DFT results

Lu<sub>3</sub>AlO<sub>6</sub> (R3) | HSE06 | theoretical band gap: 6.1 eV
YNiZn (P63/mmc) | r2SCAN | net magnetization: 0.0 Bohr magnetons per atom
PbSeBr6 (R-3) | r²SCAN+rVV10 | theoretical density: 5.11 g/cc | energy relative to competing phases: 70 meV per atom | cohesive energy (E<sub>coh</sub>): 2.26 eV per atom
K<sub>4</sub>(CO<sub>3</sub>)(O<sub>2</sub>) (P2<sub>1</sub>) | PBEsol | atomic volume: 19 Å3/atom
Ca<sub>2</sub>Pt<sub>2</sub>Zn (Cmmm) | r2SCAN | atomic volume: 22 Å3/atom
B7Se2 (C2/m) | a learned potential, which relaxed it where DFT didn't | volume from machine-learning force field relaxation without DFT refinement: 11.38 Å3/atom | formation energy ΔE<sub>f</sub> predicted by a machine-learned interatomic potential (MLIP) for its own relaxed structure: -0.123 eV per atom | energy above hull after MLIP-only relaxation: 17 meV per atom
Li<sub>5</sub>AgO<sub>4</sub> (I-4) | r²SCANh | theoretical E<sub>g</sub>^dir: 3.02 eV | theoretical density: 3.61 g/cc
Hg5Ge2Se8 (P-4) | r2SCAN | theoretical density: 6.12 g/cc | energy relative to competing phases: 74 meV per atom | cohesive energy (E<sub>coh</sub>): 2.22 eV per atom
HoCr2B6 (Immm) | PBE | theoretical density: 6.75 g/cc | energy relative to competing phases: 21 meV per atom | total DOS at the Fermi energy: 0.46 per eV per atom
LiBaAsP<sub>6</sub> (P2<sub>1</sub>/m) | r2SCAN | theoretical density: 3.05 g/cc | energy relative to competing phases: 30 meV per atom | cohesive energy (E<sub>coh</sub>): 3.50 eV per atom
Ba<sub>5</sub>Ca (P6<sub>3</sub>/mmc) | r2SCAN | theoretical density: 3.16 g/cc | cohesive energy (E<sub>coh</sub>): 2.04 eV per atom | total DOS at the Fermi energy: 0.76 per eV per atom
Ni(NH<sub>3</sub>)<sub>2</sub>Cl<sub>2</sub> (diamminenickel(II) chloride) (C2/m) | HSE06+D3 | theoretical band gap: 4.4 eV
Nb<sub>6</sub>AuCd (R-3m), without spin polarization | r2SCAN | theoretical density: 10.00 g/cc | cohesive energy (E<sub>coh</sub>): 5.36 eV per atom | total DOS at the Fermi energy: 0.86 per eV per atom
antiperovskite Fe<sub>3</sub>CuN | PBE | atomic volume: 11 Å3/atom
Cs<sub>2</sub>NaP (P6<sub>3</sub>/mmc) | LAK | E<sub>form</sub>: -0.3 eV per atom
K<sub>2</sub>NaFeO<sub>2</sub> (Ama2) | r2SCAN | E<sub>form</sub>: -1.2 eV per atom
FeOCl-type titanium nitride iodide | r²SCAN+D3 | theoretical density: 5.03 g/cc | energy relative to competing phases: -3 meV per atom
Pd<sub>2</sub>AlSi (P2<sub>1</sub>) | r2SCAN | theoretical density: 7.89 g/cc | energy relative to competing phases: 56 meV per atom | cohesive energy (E<sub>coh</sub>): 4.78 eV per atom | total DOS at the Fermi energy: 0.32 per eV per atom
Ba<sub>2</sub>Mn<sub>2</sub>GeAs<sub>3</sub> (Pm) | r2SCAN | max. atomic moment: 3.92 μB | volume magnetization μ<sub>0M</sub>: 0.00 T | spin polarization ratio at the Fermi energy (absolute value): 0.0 % | energy of the lowest non-ferromagnetic order relative to the ferromagnetic state: -419 meV per magnetic atom
SrSm<sub>2</sub>BeO<sub>5</sub> (C222<sub>1</sub>) | HSE06 | E<sub>form</sub>: -3.2 eV per atom
La3IrI3 (I4132) | r²SCAN+rVV10 | E<sub>form</sub>: -1.4 eV per atom
HgSc2Se4 (Fd-3m) | a learned potential, at 300 K with vibrations, on a structure that the potential relaxed and DFT didn't | finite-temperature volume V at 300 K (MLIP, vibrations included): 25.22 Å3/atom
CrOsO4 (P21/c) | r²SCAN+U | theoretical density: 8.13 g/cc | energy relative to competing phases: -22 meV per atom | total DOS at the Fermi energy: 0.18 per eV per atom
Sr<sub>2</sub>SiO<sub>4</sub> (strontium orthosilicate) (I4/mmm) | r²SCAN+rVV10 | atomic volume: 12 Å3/atom